## He + Ta system (two neutral atoms in free space), state: lowest found, energy reference: free atoms
scalar-relativistic Hartree-Fock results
remark: not checked against measurements
energy relative to the separated atoms at R = 0.35 Å: 663.7 eV
energy relative to the separated atoms at R = 0.4 Å: 469.9 eV
energy relative to the separated atoms at R = 0.45 Å: 339.9 eV
energy relative to the separated atoms at R = 0.5 Å: 250.1 eV

## He + Cu system (two neutral atoms in free space), state: lowest found, energy reference: free atoms
scalar-relativistic r2SCAN results
remark: not checked against measurements
energy relative to the separated atoms at R = 2 Å: 0.243 eV
energy relative to the separated atoms at R = 2.2 Å: 0.163 eV
energy relative to the separated atoms at R = 2.4 Å: 0.108 eV
energy relative to the separated atoms at R = 2.6 Å: 0.070 eV
energy relative to the separated atoms at R = 2.8 Å: 0.045 eV

## S + Pt system (two neutral atoms in free space), state: lowest found, energy reference: free atoms
scalar-relativistic PBE0 results
remark: not checked against measurements; lacks spin-orbit coupling, which matters here
energy relative to the separated atoms at R = 1 Å: 127.3 eV
energy relative to the separated atoms at R = 1.1 Å: 76.90 eV
energy relative to the separated atoms at R = 1.2 Å: 46.02 eV
energy relative to the separated atoms at R = 1.3 Å: 26.68 eV
energy relative to the separated atoms at R = 1.4 Å: 14.38 eV
energy relative to the separated atoms at R = 1.5 Å: 6.535 eV

## an isolated pair of neutral Si and Au atoms, lowest electronic state found, relative to the separate atoms
scalar-relativistic PBE0 results
remark: not checked against measurements
energy relative to the separated atoms at R = 0.25 Å: 10291.4 eV
energy relative to the separated atoms at R = 0.3 Å: 6590.9 eV
energy relative to the separated atoms at R = 0.35 Å: 4436.0 eV
energy relative to the separated atoms at R = 0.4 Å: 3090.3 eV
energy relative to the separated atoms at R = 0.45 Å: 2197.8 eV
energy relative to the separated atoms at R = 0.5 Å: 1591.0 eV

## Be + Cl system (two neutral atoms in free space), state: lowest found, energy reference: free atoms
scalar-relativistic r2SCAN results
remark: not checked against measurements
energy relative to the separated atoms at R = 0.3 Å: 769.4 eV
energy relative to the separated atoms at R = 0.35 Å: 540.7 eV
energy relative to the separated atoms at R = 0.4 Å: 387.8 eV
energy relative to the separated atoms at R = 0.45 Å: 284.2 eV
energy relative to the separated atoms at R = 0.5 Å: 213.2 eV
energy relative to the separated atoms at R = 0.6 Å: 129.1 eV

## Ca + Pb system (two neutral atoms in free space), state: lowest found, energy reference: free atoms
scalar-relativistic PBE0 results
remark: not checked against measurements
energy relative to the separated atoms at R = 0.3 Å: 9343.2 eV
energy relative to the separated atoms at R = 0.35 Å: 6289.3 eV
energy relative to the separated atoms at R = 0.4 Å: 4342.2 eV
energy relative to the separated atoms at R = 0.45 Å: 3079.5 eV
energy relative to the separated atoms at R = 0.5 Å: 2249.9 eV
energy relative to the separated atoms at R = 0.6 Å: 1281.0 eV

## V + Cr system (two neutral atoms in free space), state: lowest found, energy reference: free atoms
scalar-relativistic LDA results
remark: not checked against measurements
energy relative to the separated atoms at R = 0.2 Å: 10307.6 eV
energy relative to the separated atoms at R = 0.25 Å: 6358.4 eV
energy relative to the separated atoms at R = 0.3 Å: 4070.9 eV
energy relative to the separated atoms at R = 0.35 Å: 2720.3 eV
energy relative to the separated atoms at R = 0.4 Å: 1899.1 eV
energy relative to the separated atoms at R = 0.45 Å: 1379.6 eV

## Be + Ni system (two neutral atoms in free space), state: lowest found, energy reference: free atoms
scalar-relativistic PBE0 results
remark: not checked against measurements
energy relative to the separated atoms at R = 1.4 Å: 0.779 eV
energy relative to the separated atoms at R = 1.5 Å: -0.108 eV
energy relative to the separated atoms at R = 1.6 Å: -0.600 eV

## an isolated pair of neutral Br and Ir atoms, lowest electronic state found, relative to the separate atoms
scalar-relativistic CCSD(T) results
remark: not checked against measurements
energy relative to the separated atoms at R = 0.5 Å: 3177.7 eV
energy relative to the separated atoms at R = 0.6 Å: 1663.5 eV
energy relative to the separated atoms at R = 0.7 Å: 940.2 eV
energy relative to the separated atoms at R = 0.8 Å: 563.8 eV
energy relative to the separated atoms at R = 0.9 Å: 348.4 eV
energy relative to the separated atoms at R = 1 Å: 217.4 eV

## an isolated pair of neutral Ne and K atoms, lowest electronic state found, relative to the separate atoms
scalar-relativistic LDA results
remark: not checked against measurements
energy relative to the separated atoms at R = 0.4 Å: 905.2 eV
energy relative to the separated atoms at R = 0.45 Å: 684.3 eV
energy relative to the separated atoms at R = 0.5 Å: 511.5 eV
energy relative to the separated atoms at R = 0.6 Å: 284.7 eV
energy relative to the separated atoms at R = 0.7 Å: 166.1 eV
energy relative to the separated atoms at R = 0.8 Å: 102.9 eV

## an isolated pair of neutral N and Cs atoms, lowest electronic state found, relative to the separate atoms
scalar-relativistic MP2 results
remark: not checked against measurements
energy relative to the separated atoms at R = 0.5 Å: 789.7 eV
energy relative to the separated atoms at R = 0.6 Å: 453.8 eV
energy relative to the separated atoms at R = 0.7 Å: 277.5 eV
energy relative to the separated atoms at R = 0.8 Å: 176.2 eV
energy relative to the separated atoms at R = 0.9 Å: 112.0 eV
energy relative to the separated atoms at R = 1 Å: 69.69 eV

## Ar + Mo system (two neutral atoms in free space), state: lowest found, energy reference: free atoms
scalar-relativistic PBE0 results
remark: not checked against measurements
energy relative to the separated atoms at R = 1.2 Å: 55.63 eV
energy relative to the separated atoms at R = 1.3 Å: 37.76 eV
energy relative to the separated atoms at R = 1.4 Å: 25.81 eV
energy relative to the separated atoms at R = 1.5 Å: 17.72 eV
energy relative to the separated atoms at R = 1.6 Å: 12.21 eV
energy relative to the separated atoms at R = 1.8 Å: 5.965 eV

## Cu + Pb system (two neutral atoms in free space), state: lowest found, energy reference: free atoms
scalar-relativistic CCSD(T) results
remark: not checked against measurements
energy relative to the separated atoms at R = 0.8 Å: 509.5 eV
energy relative to the separated atoms at R = 0.9 Å: 315.7 eV

## Si + Ir system (two neutral atoms in free space), state: lowest found, energy reference: free atoms
scalar-relativistic PBE0 results
remark: not checked against measurements
energy relative to the separated atoms at R = 0.25 Å: 10034.1 eV
energy relative to the separated atoms at R = 0.3 Å: 6408.9 eV
energy relative to the separated atoms at R = 0.35 Å: 4302.0 eV
energy relative to the separated atoms at R = 0.4 Å: 2993.7 eV
energy relative to the separated atoms at R = 0.45 Å: 2125.8 eV
energy relative to the separated atoms at R = 0.5 Å: 1533.8 eV

## an isolated pair of neutral He and Sb atoms, lowest electronic state found, relative to the separate atoms
scalar-relativistic ωB97M-V results
remark: not checked against measurements
energy relative to the separated atoms at R = 1.4 Å: 4.944 eV
energy relative to the separated atoms at R = 1.5 Å: 3.650 eV
energy relative to the separated atoms at R = 1.6 Å: 2.822 eV
energy relative to the separated atoms at R = 1.8 Å: 1.945 eV
energy relative to the separated atoms at R = 2 Å: 1.424 eV
energy relative to the separated atoms at R = 2.2 Å: 0.814 eV

## Ar + Ni system (two neutral atoms in free space), state: lowest found, energy reference: free atoms
scalar-relativistic LDA results
remark: not checked against measurements
energy relative to the separated atoms at R = 0.5 Å: 961.0 eV
energy relative to the separated atoms at R = 0.6 Å: 522.8 eV
energy relative to the separated atoms at R = 0.7 Å: 283.8 eV
energy relative to the separated atoms at R = 0.8 Å: 161.7 eV
energy relative to the separated atoms at R = 0.9 Å: 96.86 eV
energy relative to the separated atoms at R = 1 Å: 60.04 eV